DFT results

Crystal	Space group	Case	Theory	Remark	Result
unmodified cobalt (0001)	-	ordered monolayer of the phosphonic acid C12H27O3P (R-PO(OH)2 → RPO3H* + ½ H2, R = dodecyl), 3.17 molecules/nm², 1 per cell	BEEF-vdW on rev-vdW-DF2 geometries	this kind of calculation missed its lab check; such changes were mostly too negative	work function change upon coating -0.95 eV
fluorinated m-ZrO2(-111) with 18.0 F/nm²	-	reaction Zr* + pyridine(g) → Zr(py)* (py = pyridine) at a top Zr atom (originally bonded to already come out onto the surface, 6.4 Å from its site, and has 6 F), with surface reconstruction, 1.33 nm² surface cell	RPBE//r2SCAN+rVV10	not checked against measurements; includes a rearrangement of the surface; the surface has many rebuilt forms, and lower ones may exist; the surface is metastable, as it has a lower form	energy change on ligand uptake -0.21 eV
second intermediate in the aqueous cleavage of the Si-O bond of Si(OH)3-OZr(OH)3 (a cluster model of a silicate of Zr) by HF with H3O⁺	-	3 further explicit waters, etchant at 1 mol/L, its parts already together, associative path; at this point: adduct	ωB97M-V/SMD//B3LYP-D4	-	Wiberg bond index of the Si–O bond to the leaving group 0.47; partial charge on the central Si from IAO population analysis 1.93 e; IAO charge on the leaving O -0.84 e; Wiberg bond order (WBO) of the new silicon–fluorine bond 0.51
amorphous In-Ga-Zn oxide (In:Ga:Zn = 2:2:1)	-	O atom (bonded to 2 Ga and 1 Zn; 2.48 Å from the defect) at interstitial H (charge -1; as a hydroxyl; nearest metals Ga at 2.3 Å, In at 2.4 Å, In at 2.4 Å, Zn at 2.5 Å and Ga at 2.5 Å)	HSE06 on r2SCAN geometries	such values missed their lab check; a learned potential made the glass; it may ionize in a larger cell; metals trap two of the electrons, and in HSE06 such forms are almost never as stable as charge +1	¹⁷O C_Q 5.61 MHz
CaPd5	#191	geometry optimized at the r²SCAN level	r2SCAN + Boltzmann transport with a constant mean free path	this method missed its lab check; the mean Hall coefficient's sign depends on the scattering that is assumed; the bands' parts of the mean Hall coefficient nearly cancel, so unequal scattering could change even its sign	weak-field ordinary Hall coefficient at 295 K with the magnetic field along the a axis -0.048 ×10⁻¹⁰ m³/C; low-field ordinary Hall coeff. (295 K, B ∥ c, n-type negative) 1.20 ×10⁻¹⁰ m³/C; ordinary Hall effect (OHE) coefficient averaged over orientations at 295 K (weak field, negative for electrons) 0.367 ×10⁻¹⁰ m³/C
O interstitial defect in a low-density amorphous InGaZnO4 network (4.75 g cm⁻³)	-	at a site where it rests at charge 0 as a peroxide ion, with O bonded to Ga at 1.86 Å, and O bonded to Zn at 1.97 Å, In at 2.14 Å, Fermi level at the conduction band minimum, against ½O2	hybrid DFT (HSE06)	a learned potential made the glass; not checked against measurements, and a related check on crystals missed; a single hole may be bound too weakly; one site in one model	E^f (q = -1) 0.32 eV
Sc-doped wurtzite AlN with Sc on 33.3% of cation sites	-	(0001)-oriented film at -3% biaxial strain, single Al32Sc16N48 special quasirandom structure	DFT (LDA)	the same calculation in HSE06 missed its lab check	computed band gap (counting any defect levels) 3.49 eV
gas-phase reaction HN(CH3)2 → CH3NCH2 + H2	-	-	r2SCAN-D4//PBE0-D3(BJ)	the same calculation in ωB97M-V missed its lab check on main-group barriers	transition-state enthalpy relative to reactants at 298 K, one step 399.7 kJ/mol
a-Ta2O5 (4.7 OH/nm²)	-	reaction [C4H9S]* + Ru(EtCp)2 → EtCp* + [C4H9S]Ru(EtCp) (Ru(EtCp)2 = bis(ethylcyclopentadienyl)ruthenium) at a full inhibitor layer of butanethiol (bound by BuSH + OH* → C4H9S* + H2O; 3.1 per nm²), 10 Pa gas pressure, 1.27 nm² cell	transition-state theory on r2SCAN+rVV10	not checked against measurements; from a constrained structure, not a true saddle; one patch of a glass that a learned potential made; the separated products may be too high; the slab has a lower form; with estimated vibrations	log10(net TOF / s⁻¹) at 150 °C, without competing reactions -29.1; log10(net TOF / s⁻¹) at 250 °C, without competing reactions -24.0; log10(net TOF / s⁻¹) at 350 °C, without competing reactions -20.5
an extra Co atom in amorphous SiOCN with 11% H	-	charge +1, mean over cells	DD-PBE0 on r2SCAN geometries	not checked against measurements; the glass is a bond-switching model	overall barrier to travel 10 Å from the most stable position 0.95 eV
(0001) face of beta-Si3N4 carrying 6.0 NH2 sites and 6.0 NH sites per nm²	-	band of the wag of NH2 bonded to Hf and Si (mixed with the Si-N stretch of NH2 bonded to Hf and Si; the lower in wavenumber of 2 such; one mode per cell) at the reacting site after the step N-H* + Hf(OMe)4 → N-Hf(OMe)3* + MeOH, simulation cell of 1.5 nm²	rev-vdW-DF2	such values missed their lab check in r2SCAN+rVV10; the product may have lower forms	harmonic vibrational wavenumber ν̃ 764 cm⁻¹
gas-phase dissociative electron attachment e⁻ + RhCp(cod) → Rh(cod)⁻ + Cp	-	cod: 1,5-cyclooctadiene	B2GP-PLYP-D3(BJ)//ωB97X-D3(BJ)	not checked against measurements; a ground state's spin is unsure	0 K thermochemical threshold energy 4.01 eV
TaSi2	#180	vacancy-assisted Co migration, substitutional on the Si site, paired with V_Si	RPBE on r2SCAN geometries	not checked against measurements	impurity–vacancy binding energy (positive if attractive) -0.06 eV
(Mg, Zr)-codoped w-AlN with Mg on 16.7% and Zr on 16.7% of cation sites	-	(0001)-oriented film at -2% biaxial strain, single Al32Mg8Zr8N48 special quasirandom structure	DFT (r2SCAN)	the same calculation in r2SCAN+rVV10 missed its lab check	electromechanical coupling factor kt² 9.2 %
amorphous oxide with a metal composition of In:Ga:Zn = 3:1:2	-	O atom (bonded to 1 In and 2 Ga at 1.82 to 2.27 Å), non-defective cell, melt-quench realization 4	HSE06 on r2SCAN geometries	such values missed their lab check; a learned potential made the glass	¹⁷O C_Q 4.93 MHz
(Ca, Hf)-codoped w-AlN with Ca on 8.33% and Hf on 8.33% of cation sites	-	zero pressure, one Al40Ca4Hf4N48 SQS	hybrid DFT (HSE06)	the same calculation in r2SCAN+rVV10 missed its lab check	in-plane optical dielectric constant (perpendicular to c) 4.46; ε∞,∥ 4.67
O diffusion along the coincidence interface of Mo(110) with Ti-terminated TiN(111)	-	domain-matched at 14:13 surface unit cells, 0.8° twist, TiN carrying strains of 0.2% and -2.7%	DFT-PBEsol	the same calculation in r2SCAN missed its lab check; an idealized interface	activation enthalpy of diffusion in the [-111] direction, including any defect formation enthalpy 1.69 eV; activation enthalpy of diffusion in the [1-12] direction, including any defect formation enthalpy 1.69 eV
O interstitial in a stack of monoclinic ZrO2(010) between two TiN(001) electrodes with 5.5 more O per nm²	-	9.2×10¹³ defects/cm² in monoclinic ZrO2, 4.3 Å from the electrode's outermost atomic layer at interface 1	DFT (r2SCAN)	one site in one model; the defect moves or rebonds away from this site; includes a wider rearrangement of the stack; only its sign was checked against measurements	ΔΦB,n (> 0 when the effective work function increases) 0.14 eV
isolated neutral Li–I atom pair	-	lowest-energy spin-unrestricted solution found	scalar-relativistic r2SCAN	-	difference between the numbers of majority- and minority-spin electrons at 0.9 Å 0.00; difference between the numbers of majority- and minority-spin electrons at 1 Å 0.00; difference between the numbers of majority- and minority-spin electrons at 1.1 Å 0.00; difference between the numbers of majority- and minority-spin electrons at 1.2 Å 0.00; difference between the numbers of majority- and minority-spin electrons at 1.3 Å 0.00; difference between the numbers of majority- and minority-spin electrons at 1.4 Å 0.00
wurtzite ZnO(0001) with a bridging hydroxyl coverage of 5.6 OH/nm²	-	reaction O-H* + AlCl3 → O-AlCl2* + HCl (first ligand exchange), surface supercell of 1.08 nm²	rev-vdW-DF2//r2SCAN+rVV10	r2SCAN+rVV10 missed its lab check on barriers; the polar slab has an unscreened field	activation barrier relative to an intermediate 2.11 eV; relative energy of the transition state (zero = separated reactants) -1.87 eV; Eb,rev from an intermediate state 1.57 eV
reaction Rh(C2H4)2(Cp)* → Rh(C2H4)(Cp)* + C2H4* on Rh(111) precovered with 1.3 (Cp) per nm²	-	A = 1.57 nm²	harmonic transition-state theory on RPBE//rev-vdW-DF2	may be too fast, as any rise to the separated fragments isn't counted; the reactant is unbound in this method, so this means little	log10 of the rate constant of the forward reaction in s⁻¹ at 200 °C 5.5; log10 of the rate constant of the forward reaction in s⁻¹ at 300 °C 7.2; log10 of the rate constant of the forward reaction in s⁻¹ at 400 °C 8.4
the gas-phase dissociation SiH2Ph⁺ → SiH2 + Ph⁺	-	-	ωB97M-V//ωB97X-D3(BJ)	not checked against measurements	reaction energy for dissociation at 0 K 4.56 eV
parallel bilayer InSe sliding from the AbbA BccB to the AbbA CaaC configuration	-	εxx = εyy = -1%, atomic planes listed from the bottom, A/B/C for anions and a/b/c for cations	r2SCAN+rVV10	not checked against measurements	energy per unit length of a shear soliton (FK model) 0.641 eV/nm; tensile DW energy (FK model) 1.085 eV/nm; domain wall (DW) width (tensile type, Frenkel-Kontorova estimate) 6.31 nm
bare Ru(0001) slab	-	reaction RuO4 → RuO3* + O* at a full inhibitor layer of benzenethiol (bound by PhSH → C6H5* + S* + ½ H2; 1.9 per nm²), less one molecule per cell,, 10 Pa gas pressure, 1.57 nm² cell	transition-state theory on rev-vdW-DF2//r2SCAN+rVV10	not checked against measurements; a higher saddle may lie on the way; a structure isn't fully relaxed; from a constrained structure, not a true saddle; its electronic state is in doubt; with estimated vibrations	log10(net TOF / s⁻¹) at 150 °C, without competing reactions 4.3
the gas-phase reaction SnCl3(NHMe) → SnCl3 + NHMe	-	-	a collision-limit estimate on ωB97M-V//PBE0-D3(BJ)	not checked against measurements	log10 of an upper bound on the high-pressure rate constant in s⁻¹ at 200 °C -10.7; log10 of an upper bound on the high-pressure rate constant in s⁻¹ at 300 °C -5.6; log10 of an upper bound on the high-pressure rate constant in s⁻¹ at 400 °C -2.0
dissociation of adsorbed MoI2 into MoI* and I* on Si-terminated t-MoSi2(112) (tetragonal)	-	-	r2SCAN+rVV10//rev-vdW-DF2	the same calculation in rev-vdW-DF2 missed its lab check	transition-state energy relative to the adsorbed reactant 0.45 eV
CI + Cl⁺ + 2e⁻ channel in the electron ionization of gas-phase CClI	-	-	r2SCAN-D4//ωB97X-D3(BJ)	-	0 K thermochemical threshold energy 16.47 eV
gaseous ReOCl⁺	-	cation of: chlorooxorhenium	ωB97M-V//ωB97X-D3(BJ)	-	ground-state spin multiplicity (2S + 1) 4
reaction OsH⁺(g) → Os⁺(g) + H(g)	-	-	ωB97M-V//ωB97X-D3(BJ)	not checked against measurements	reaction energy for dissociation at 0 K 2.79 eV
NbClF4···AlCl2F product complex formed by gas-phase ligand exchange between NbF5 and AlCl3	-	in the singlet electronic state	PBE0-D3(BJ)//ωB97X-D3(BJ)	not checked against measurements	enthalpy relative to the separated reactants at 298 K -127.3 kJ/mol
solid Ru(C9H12)(acac)2 (C9H12 has SMILES C1=CC2CC=CC(C1)C2)	-	2 formula units per primitive cell of the P-1 molecular crystal	r2SCAN-D4//rev-vdW-DF2	the same calculation in rev-vdW-DF2 missed its lab check on differences between like compounds	ΔE_sub (static, no vibrations) 122.5 kJ/mol; subl. enthalpy (298 K, ΔE_static − 2RT approximation) 117.5 kJ/mol; change in D4 dispersion energy on sublimation (static, gas minus crystal) 84.3 kJ/mol
surface reaction CH3N(C)CH2CH2N(CH3)CH3_ads → CH3N(C)CH2CH2N(CH2)CH3_ads + H_ads on NiAl(110), Al/Ni termination	-	-	r2SCAN+rVV10//rev-vdW-DF2	not checked against measurements	ΔEr (each adsorbed species calculated separately) 0.40 eV